DFT results

Q: What does CCSD(T)//ωB97X-D3(BJ) give for the gas-phase ion-pair formation e⁻ + IrCl2(NH2) → IrCl2⁻ + NH2⁺ + e⁻ (remark: not checked against measurements)?
A: The thermochemical threshold energy at 0 K is 10.79 eV.

Task: estimate the r2SCAN-D4//ωB97X-D3(BJ) result for gaseous ScCl2 (name: scandium dichloride) (remark: not checked against measurements; not a one-electron transition, so may not be a spectrum's first strong band).
Answer: vertical electron affinity 1.42 eV

Q: What does r2SCAN + T-matrix and Boltzmann transport give for Ga on Ge's site in rutile GeO2 (P42/mnm) (charge -1, no free-carrier scattering, 1e20 defects/cm³, averaged over directions) (remark: this method missed its lab check on dopants that give free carriers; the defect's scattering is probably a little low)?
A: The lattice thermal conductivity at 200 K is 90.1 W/(m K), the lattice thermal conductivity at 400 K is 36.0 W/(m K) and the lattice thermal conductivity at 600 K is 22.6 W/(m K).

Task: estimate the B3LYP-D4/C-PCM with no outer waters result for the monoanion [Co(C2H4O7P2)(H2O)3]⁻ in water solution (octahedral, quintet, ligand bound by 1 alcohol O and 2 phosphoryl O, protonated at phosphoryl O; ligand, in any protonation state: 1-hydroxyethane-1,1-diphosphonate) (remark: a ligand is largely a radical, so the oxidation state is only formal).
Answer: O-H bond length of the most positive H 0.971 Å, zero-point energy 411.3 kJ/mol and coordination number of Co 6

Task: estimate the r2SCAN result for an O atom (neighbours Zn at 1.96 Å (which has 4 O), Zn at 2.03 Å (4 O), In at 2.22 Å (4 O), In at 2.23 Å (5 O); 2.38 Å from the defect) at interstitial H (charge -1; as H on metal; nearest metals In at 1.9 Å, In at 2.0 Å, In at 2.7 Å, Zn at 2.9 Å and In at 3.2 Å) in amorphous 3:1:1 indium-gallium-zinc oxide (remark: such values missed their lab check; a learned potential made the glass; usually not the lowest form at this charge; includes a lasting rearrangement of the glass).
Answer: quadrupole coupling C_Q of ¹⁷O -2.80 MHz and field-gradient asymmetry η 0.57

Task: estimate the r2SCAN+rVV10 result for aluminum-doped o-HfO2 (Pbcn), dopant content 6.25% of cation sites, compensating oxygen-vacancy content 1.56% of oxygen sites (clamped to the polar phase's (111) plane at +2% biaxial strain, in its own lowest orientation, one quasi-random Hf30Al2O63 cell).
Answer: volume per cation site 35.30 Å³ and mean in-plane stress (positive if tensile) 2.1 GPa

Task: estimate the RPBE//rev-vdW-DF2 result for cyclo[C(CHCH2)CHCHCHCH] adsorbed on Ir(211) (remark: the same calculation in rev-vdW-DF2 missed its lab check).
Answer: formation energy (against CH4(g) and H2(g)) 7.03 eV

Task: estimate the rev-vdW-DF2 result for Al/Co-terminated CoAl(110) with adsorbed Al(CH2CHCH2)I.
Answer: shortest bond from adsorbate Al to surface Co 2.21 Å, shortest bond from adsorbate Al to surface Al 2.99 Å, shortest bond from adsorbate C to surface Co 2.07 Å, shortest bond from adsorbate C to surface Al 2.34 Å, shortest bond from adsorbate H to surface Co 1.76 Å and shortest bond from adsorbate I to surface Co 2.72 Å

Task: estimate the harmonic transition-state theory on RPBE//rev-vdW-DF2 result for the reaction Cu(hfac)(vtms)* + O* → Cu(CF3C(O)CC(CF3)O)(vtms)* + OH* on Cu(111) (hfac: hexafluoroacetylacetonate, vtms: vinyltrimethylsilane, SiC5H12).
Answer: log10 of the forward rate constant in s⁻¹ (200 °C, per site at unit coverages) -5.9, log10 of the forward rate constant in s⁻¹ (300 °C, per site at unit coverages) -2.7, log10 of the forward rate constant in s⁻¹ (400 °C, per site at unit coverages) -0.4 and log10 of the backward rate constant in s⁻¹ (300 °C, per site at unit coverages) -0.6

Q: What does r2SCAN give for an O atom (bonded to 3 In and 1 Zn; 3.92 Å from the defect) at interstitial H (charge -1; as H on metal; nearest metals In at 1.9 Å, In at 2.0 Å, Zn at 3.3 Å, Zn at 3.3 Å and Ga at 3.3 Å) in a-InGaZnO4 (remark: not checked against measurements; a learned potential made the glass; usually not the lowest form at this charge; without the cell's charged background, about 0.2 eV higher per unit of positive charge; with the core hole its sign may differ)?
A: The initial-state O 1s binding-energy shift (relative to its element's mean in the defect-free film) is -0.61 eV and the initial-state O 1s binding-energy shift (relative to the same atom without the defect) is -0.10 eV.

Task: estimate the PBEsol result for a single W adatom on Ru(10-10).
Answer: distance to the nearest Ru atom (at its lowest site) 2.41 Å, height above the clean surface's outermost atom (at its lowest site) 1.34 Å, Bader charge (at its lowest site) 0.48 e and magnitude of its Hirshfeld spin moment (at its lowest site) 0.00 μB

Task: estimate the r2SCAN+rVV10//rev-vdW-DF2 result for Al(acac)Cl adsorbed on Al/Sc-terminated Al3Sc(111) (acac: acetylacetonate) (remark: the same calculation in rev-vdW-DF2 missed its lab check; some starts fell apart, so it may be short-lived).
Answer: formation energy (against Al(s), CH4(g), H2O(g), HCl(g) and H2(g)) 1.68 eV

Q: What does transition-state theory on r2SCAN+rVV10 give for the reaction MoOF4 → MoF4* + O* at a full inhibitor layer of acetic acid (bound by AcOH → C2H3O2* + ½ H2; 7.4 per nm²) on bare W(110) (1.48 nm² cell, gas at 10 Pa) (remark: not checked against measurements; each molecule is taken to wait as the bound ion; from a constrained structure, not a true saddle; the adsorbed precursor is ionized, so this holds only at about one per cell; the inhibitors move aside, over an unknown barrier; with estimated vibrations)?
A: The Arrhenius activation energy of the reaction from the adsorbed state (400 °C) is 2.02 eV, the log10 of the prefactor of the reaction from the adsorbed state in s⁻¹ (400 °C) is 10.7, the log10 of the rate constant of the reaction from the adsorbed state in s⁻¹ (400 °C) is -4.5 and the log10 of the forward rate per site in s⁻¹, ignoring the reverse reaction (400 °C) is -6.1.

Task: estimate the r2SCAN with HSE06 band edges result for Mo replacing Ti (MoTi) in rutile (TiO2) (remark: less sure for a partly filled d or f shell; a charge may not be stable; the host's gap is unsure).
Answer: transition level above valence band (+1/0) 2.51 eV, transition level below conduction band (+1/0) 0.87 eV, transition level above valence band (0/-1) 2.65 eV and transition level below conduction band (0/-1) 0.73 eV

Q: What does r2SCAN (VASP) give for substitutional B solute on the Ga site at a coherent (111) twin boundary in GaAs (F-43m, #216) (a rotation twin, charge 0) (remark: not checked against measurements; no larger than its uncertainty)?
A: The change in the fault energy per 1% of sites (of the Ga sites, estimated for a dilute random solution) is 0.0 mJ/m².

Q: What does scalar-relativistic r2SCAN give for the Ge + Tc system (two neutral atoms in free space) (lowest electronic state found, classical scattering by the repulsive part of the potential, Tc striking Ge at rest, by laboratory energy) (remark: not checked against measurements)?
A: The nuclear stopping cross section (at 235 eV) is 498 eV Å², the nuclear stopping cross section (at 704 eV) is 936 eV Å², the nuclear stopping cross section (at 2348 eV) is 1690 eV Å² and the nuclear stopping cross section (at 7044 eV) is 2740 eV Å².

Q: What does PBE0-D3(BJ)/SMD//B3LYP-D4 with no outer waters give for the aqueous conversion of [Ni(C6H4O2)(H2O)4] (octahedral, triplet, ligand bound by 2 phenolic O) to [Ni(C6H4O2)(H2O)3] (square pyramidal, triplet, ligand bound by 2 phenolic O) (balanced by liquid water; ligand, in any protonation state: catecholate) (remark: not checked against measurements; a structure keeps a stray imaginary mode)?
A: The standard Gibbs energy change at 25 °C is 9.3 kJ/mol.

Q: What does RPBE//r2SCAN+rVV10 give for the removal of one surface atom as AlF3(g) on fluorine-modified α-Al2O3(0001) (5.1 O/nm² of the bare surface replaced, each by 2 F) (1.37 nm² cell) (remark: not checked against measurements; an upper bound)?
A: The removal energy (at the easiest site found, with any ligands taken from the surface) is 2.31 eV.

Q: What does PW6B95-D3(BJ)//ωB97X-D3(BJ) give for an intermediate of the gas-phase ligand exchange RhCl(CO)2 + Zn(C2H5)2 → Rh(C2H5)(CO)2 + Zn(C2H5)Cl (singlet, with both the old and the new bonds) (remark: not checked against measurements)?
A: The enthalpy at 298 K relative to the separated reactants is -160.8 kJ/mol.

Q: What does RPBE//rev-vdW-DF2 give for adsorbed NH2 + adsorbed O → adsorbed NH + adsorbed OH on Al-terminated RuAl(100) (remark: not checked against measurements)?
A: The reaction energy (each species adsorbed separately) is 0.69 eV.

Task: estimate the HSE06 result for an O vacancy (VO) in beta-Ga2O3 (on the O site with 3 Ga neighbours at a mean 1.91 Å, net spin 0 μB at charge +2 and 1 μB at charge +1, in a metastable form at charge +2) (remark: one charge is never the lowest (negative U); such values missed their lab check).
Answer: relaxation energy (charge +2, from the geometry of charge +1) 1.84 eV

Task: estimate the ωB97M-V//ωB97X-D3(BJ) result for the gas-phase ion-pair formation e⁻ + 1-C6H12 → CH2CHCH2CH2CH2⁺ (rearranged) + CH3⁻ + e⁻ (parent molecule: 1-hexene) (remark: not checked against measurements).
Answer: thermochemical threshold energy at 0 K 10.43 eV

Q: What does transition-state theory on ωB97M-V//r2SCAN+rVV10 give for the reaction In (adatom) + Al (top layer) → In (top layer) + Al (adatom) (an adatom's exchange into the top layer) on clean AlN(10-10) (1.23 nm² cell) (remark: not checked against measurements)?
A: The log10 of the rate constant of crossing the barrier in s⁻¹ (1100 °C) is 1.6, the log10 of the rate constant of crossing the barrier in s⁻¹ (1350 °C) is 3.3 and the log10 of the rate constant of crossing the barrier in s⁻¹ (1600 °C) is 4.6.

Task: estimate the r2SCAN-D4/SMD//B3LYP-D4 with 12 explicit outer waters result for the aqueous complexation of [Ce(H2O)8]³⁺ with the dianion C2O4²⁻ yielding [Ce(C2O4)(H2O)6]⁺ plus 2 H2O (ligand, in any protonation state: oxalate) (remark: the same calculation in ωB97M-V/SMD missed its lab check; the method's mean absolute error on like measurements is 1.9 log units; Ce's f orbital was held fixed, which can move it by several kJ/mol).
Answer: log10 of the binding constant at 25 °C 6.8

Q: What does HSE06 ΔSCF on r2SCAN+rVV10 geometries give for a surface Zr atom (bonded to 6 O, and to N of the adsorbate; 1.2 Å below the adsorbate-free surface's top heavy atom) beside reacted trisilylamine (split into SiH3 (on O) and H6NSi2 (on Zr)) on clean m-ZrO2(-111) (coverage 0.75 per nm²) (remark: its lab check passed, but had no case like this; its calibration, in a metal, may not carry over; other products may be lower; less sure for a transition metal in a compound)?
A: The core-level Zr 3d5/2 binding energy (from the vacuum level of the adsorbate-free surface, calibrated to one measured line) is 186.47 eV.

Q: What does ωB97M-V//ωB97X-D3(BJ) give for gaseous IrS (name: iridium monosulfide)?
A: The Ir 5d share of the extra electron's orbital in the relaxed anion is 93 %, the S 3p share of the extra electron's orbital in the relaxed anion is 6 % and the root-mean-square radius of the extra electron's orbital in the relaxed anion is 1.2 Å.

Q: What does r2SCAN give for an O atom (bonded to 1 Ga and 2 Zn; 2.90 Å from the defect) at an O vacancy holding one H (charge -1; as H on metal; the missing O was bonded to 2 In and 2 Zn; nearest metals Zn at 1.6 Å, In at 1.9 Å, Zn at 2.3 Å, In at 2.8 Å and Zn at 3.5 Å) in amorphous 1:1:2 indium-gallium-zinc oxide (remark: not checked against measurements; a learned potential made the glass; metals trap two of the electrons, and in HSE06 such forms are almost never as stable as charge +1; without the cell's charged background, about 0.2 eV higher per unit of positive charge; with the core hole its sign may differ)?
A: The initial-state O 1s binding-energy shift (relative to its element's mean in the defect-free film) is -0.26 eV and the initial-state O 1s binding-energy shift (relative to the same atom without the defect) is 0.02 eV.

Q: What does r2SCAN give for amorphous LaAlO3 with one added Ru atom (charge 0, mean over cells) (remark: not checked against measurements; a learned potential made the glass)?
A: The barrier to migrate 10 Å from its lowest site is 2.40 eV.

Task: estimate the ωB97M-V//ωB97X-D3(BJ) result for the breakup of the free negative ion SiClBr2I⁻ into SiClBrI and Br⁻ fragments (remark: not checked against measurements).
Answer: dissociation energy at 0 K 1.89 eV

Q: What does ωB97X-D3(BJ) give for gaseous MoO2Cl2(NMe3) (name: dichlorodioxo(trimethylamine)molybdenum)?
A: The Hirshfeld charge on the Mo atom is 0.84 e, the Hirshfeld charge on each O atom is -0.32 e, the Hirshfeld charge on each Cl atom is -0.22 e and the Hirshfeld charge on the trimethylamine ligand is 0.24 e.

Q: What does r2SCAN give for the Mo-terminated A15 Mo3Al(001) / 7 atomic planes of N-terminated rock-salt TiN(111) / Mo-terminated A15 Mo3Al(001) junction (listed from the bottom up, matched at 3:10:3 surface cells, strained by up to 3.1%, close-packed rows parallel) (remark: an idealized interface; a lower structure may exist)?
A: The interlayer spacing (between the lower Mo3Al and the TiN) is 1.30 Å, the shortest Al-N distance (between the lower Mo3Al and the TiN) is 1.89 Å, the shortest Al-Ti distance (between the lower Mo3Al and the TiN) is 2.76 Å, the shortest Mo-N distance (between the lower Mo3Al and the TiN) is 2.00 Å and the shortest Mo-Ti distance (between the lower Mo3Al and the TiN) is 2.81 Å.

Task: estimate the HSE06 on r2SCAN+rVV10 geometries result for 1L-HfS2 on polar 1L-CuInP2S6 (√3×√3 on 1×1 cells, rotated by 30°, the polar layer strained to fit, the polar layer's dipole away from HfS2, which lies on its side without the Cu) (remark: not checked against measurements).
Answer: calculated band gap 2.09 eV